First-principles data

Compound  Symmetry  Case  Method  Remark  Result
Mg₂Cd₄S₃Se₃  #156  neutral Se vacancy (next to 3 Cd and 1 Mg), 48-atom cell  AM05  -  computed widest gap near the Fermi level 1.119 eV; computed gap between filled and empty levels 1.119 eV
Ge₈SSe₂Te₅  #6  neutral Se antisite on the Te site (site 5 of 5), 32-atom cell  HSE06  -  computed widest gap near the Fermi level 0.563 eV; computed gap between filled and empty levels 0.563 eV
MgNbZn₂  #123  (1 1 0) slab, 4.1 Å film  HSE06  doubtful  density of states within about 0.2 eV of the Fermi level 0.391 states/eV per atom
MgAs₂  #33  -  PBEsol  -  computed band gap 1.03 eV
InAlS₃  #36  two-dimensional structure, 2 layers  HISS  -  computed smallest direct gap 3.763 eV
Hf2Zr2S5Te3  -  sheet  r2SCAN  -  work function 5.12 eV
TiWMo₂Si₈  #123  neutral W vacancy, 48-atom cell  r2SCAN+SOC  -  density of states within about 0.4 eV of the Fermi level 0.249 states/eV per atom
Pd₃Cu  #194  (0001) slab, 6.7 Å film  r2SCAN  -  surface energy 1.49 J/m²
Ru4Ir4Co  I4/mmm  neutral Ru vacancy, 27-atom cell, from the pure elements  PBEsol  -  defect formation energy 2.66 eV
CeSi₂  #141  -  BEEF-vdW  -  density of states within about 0.2 eV of the Fermi level 1.858 states/eV per atom
Ni₃Cu₂Ga  #164  -  r2SCAN  -  energy of formation -0.14 eV per atom
Y₂Sc₂Ge₂N  #139  (1 0 0) slab, 4.3 Å film  LDA  -  density of states within about 0.2 eV of the Fermi level 1.093 states/eV per atom
TaSi₂  #153  Pb substituting for Ta, 1 in 9  r2SCAN  -  lattice constant a 4.800 Å; lattice constant c 6.727 Å; mean distance from the doped site to its 10 nearest neighbours 2.875 Å; change in volume per atom 3.983 %
In₂Ga₆N₇Sb  #6  neutral Li interstitial, 32-atom cell, from the pure elements  r2SCAN  -  defect formation energy -0.47 eV
Mg2ScCd  I4/mmm  -  r2SCAN  -  energy of formation -0.16 eV per atom
TiNb₂Pt  #131  neutral Ti vacancy, 32-atom cell  PBEsol  -  density of states within about 0.4 eV of the Fermi level 0.949 states/eV per atom
Y₆P₅As  #12  (0 1 0) slab, 17.9 Å film  GAM  -  work function 3.77 eV
MgHg₄STe₄  #119  (1 0 0) slab, 4.5 Å film  HSE06  -  surface energy 0.12 J/m²
TiAl₂  #194  (101̄0) slab, 4.4 Å film  r2SCAN  -  surface energy 1.64 J/m²
Fe₅Co₃PdNi  #99  (1 1 0) slab, 3.8 Å film  r2SCAN  -  net moment 2.22 μB per atom
TiIrCo₄  #216  -  PBEsol+DMFT  -  largest lasting moment of a d shell in the paramagnet 0.654 μB; largest instantaneous moment of a d shell 1.604 μB
BiSbSTe₂  #8  -  rev-vdW-DF2  -  hole mass (harmonic mean over directions) 0.279 m_e
SrMnRhGe₂  #119  -  SevenNet-l3i5 (machine-learned potential)  without LO-TO splitting  top optical phonon 243 cm⁻¹
CaRhCu₄  #216  neutral Ca vacancy, 24-atom cell, from the pure elements  MACE-MPA-0 (machine-learned potential)  -  defect formation energy 2.80 eV
MgLa2N2  I4/mmm  (110) surface, 10.6 Å film  r2SCAN+SOC  -  density of states within about 0.2 eV of the Fermi level 0.368 states/eV per atom
In₈As₇Sb  #146  N substituting for As (site 2 of 3), 1 in 14  r2SCAN+SOC  -  computed gap between filled and empty levels 0.037 eV
CdHg₂Te₃  #119  (1 0 0) slab, 4.6 Å film  PET-OMAD-S (machine-learned potential)  -  surface energy 0.17 J/m²
Hf4IrPd  P4/mcc  -  LDA  -  density of states within about 0.4 eV of the Fermi level 1.115 states/eV per atom
CaMgLaAg  #99  Cd substituting for Mg, 1 in 8  PBEsol  -  substitution energy -0.50 eV
MgZnO₂  #156  Ag substituting for Mg (site 2 of 3), 1 in 9  PET-OMat-S (machine-learned potential)  -  substitution energy 6.06 eV
Ta₃W₂Mo  #156  (112̄0) slab, 9.1 Å film  optPBE-vdW  -  work function 4.85 eV
Ag₃Al₅  #8  -  r2SCAN  -  density of states within about 0.2 eV of the Fermi level 0.239 states/eV per atom